Within HISS+SOC, ordered PtBr2.5Cl0.5I [No. 8] (remark: doubtful: it includes the strain energy of another functional's geometry) is found to have an enthalpy of mixing ΔH_mix from the C2/m end members PtCl3I and PtBr3I of 12.45 meV atom⁻¹.